{"compound": "amorphous InGaZnO4 of low density (4.75 g/cm³)", "system": "Zn atom (bonded to 4 O; to 5 O without the defect; 2.50 Å from the defect) at an O vacancy (charge 0; the missing O was bonded to 1 In, 2 Ga and 1 Zn; nearest metals Ga at 1.6 Å, In at 2.1 Å, Ga at 2.2 Å, Zn at 2.5 Å and Ga at 2.9 Å)", "method": "r²SCAN", "remark": "such values missed their lab check; a learned potential made the glass", "⁶⁷Zn NQCC (C_Q) [MHz]": -23.3, "quadrupole asymmetry parameter η": 0.29}